Calculations on gaseous GeBr2I (name: dibromoiodogermyl radical) with binary-encounter-Bethe (BEB) theory on G0W0 levels//ωB97X-D3(BJ) (remark: not checked against measurements) yield a total electron ionization cross section at 10 eV of 0.124 Å², a total electron ionization cross section at 12 eV of 1.40 Å², a total electron ionization cross section at 15 eV of 4.74 Å², a total electron ionization cross section at 20 eV of 9.34 Å², a total electron ionization cross section at 30 eV of 14.6 Å² and a total electron ionization cross section at 50 eV of 17.6 Å². Calculations on gaseous As(vinyl)3 (name: trivinylarsine) with binary-encounter-Bethe (BEB) theory on G0W0 levels//ωB97X-D3(BJ) (remark: not checked against measurements) yield a total electron ionization cross section at 10 eV of 0.265 Å², a total electron ionization cross section at 12 eV of 1.50 Å², a total electron ionization cross section at 15 eV of 3.97 Å², a total electron ionization cross section at 20 eV of 8.45 Å², a total electron ionization cross section at 30 eV of 14.8 Å² and a total electron ionization cross section at 50 eV of 19.5 Å². Calculations on gaseous pyrimidine with binary-encounter-Bethe (BEB) theory on Hartree-Fock orbitals with an ωB97M-V threshold (remark: not checked against measurements) yield a total electron ionization cross section at 10 eV of 0.00789 Å² and a total electron ionization cross section at 12 eV of 0.464 Å². With binary-encounter-Bethe (BEB) theory on Hartree-Fock orbitals with an ωB97M-V threshold, we obtain for gaseous SbCl2(SMe) (name: dichloro(methanethiolato)antimony) (remark: not checked against measurements) a total electron ionization cross section at 10 eV of 0.105 Å², a total electron ionization cross section at 12 eV of 0.800 Å² and a total electron ionization cross section at 15 eV of 2.88 Å². With binary-encounter-Bethe (BEB) theory on G0W0 levels//ωB97X-D3(BJ), we obtain for gaseous SiCl2(thf) (name: dichloro(tetrahydrofuran)silicon) (remark: not checked against measurements) a total electron ionization cross section at 10 eV of 0.401 Å², a total electron ionization cross section at 12 eV of 1.26 Å², a total electron ionization cross section at 15 eV of 3.94 Å², a total electron ionization cross section at 20 eV of 9.00 Å², a total electron ionization cross section at 30 eV of 16.2 Å² and a total electron ionization cross section at 50 eV of 21.9 Å². Calculations on gaseous SbPhCl2 (name: dichloro(phenyl)antimony) with binary-encounter-Bethe (BEB) theory on G0W0 levels//ωB97X-D3(BJ) (remark: not checked against measurements) yield a total electron ionization cross section at 10 eV of 0.161 Å², a total electron ionization cross section at 12 eV of 1.32 Å², a total electron ionization cross section at 15 eV of 4.63 Å², a total electron ionization cross section at 20 eV of 10.4 Å², a total electron ionization cross section at 30 eV of 18.4 Å² and a total electron ionization cross section at 50 eV of 24.3 Å². Calculations on gaseous WOBr (name: bromooxotungsten) with binary-encounter-Bethe (BEB) theory on G0W0 levels//ωB97X-D3(BJ) (remark: not checked against measurements) yield a total electron ionization cross section at 10 eV of 0.147 Å², a total electron ionization cross section at 12 eV of 0.726 Å², a total electron ionization cross section at 15 eV of 2.45 Å², a total electron ionization cross section at 20 eV of 5.13 Å², a total electron ionization cross section at 30 eV of 8.32 Å² and a total electron ionization cross section at 50 eV of 10.6 Å². With binary-encounter-Bethe (BEB) theory on G0W0 levels//ωB97X-D3(BJ), we obtain for gaseous MoCl2(NCMe) (name: (acetonitrile)dichloromolybdenum) (remark: not checked against measurements) a total electron ionization cross section at 10 eV of 0.233 Å², a total electron ionization cross section at 12 eV of 0.789 Å², a total electron ionization cross section at 15 eV of 3.11 Å², a total electron ionization cross section at 20 eV of 7.49 Å², a total electron ionization cross section at 30 eV of 13.3 Å² and a total electron ionization cross section at 50 eV of 17.9 Å².